Computed values

With MACE-MPA-0 (machine-learned potential), we obtain for tetragonal Co<sub>2</sub>AgCu [I4/mmm] an isotropic shear modulus μ (Hill approximation) of 47.97 GPa, an aggregate Young's modulus Y (VRH) of 129.8 GPa, a stiffness matrix element C11 of 189.7 GPa, a stiffness matrix element C12 of 162.8 GPa, a stiffness matrix element C13 of 108.4 GPa and a stiffness matrix element C33 of 189.5 GPa.
With N12, we obtain for the (100) monoclinic VNiGe surface [P2<sub>1</sub>/m] (10.9 Å thick film) (remark: doubtful: it includes the strain energy of another functional's geometry) a surface energy γ of 2.0 J m-2.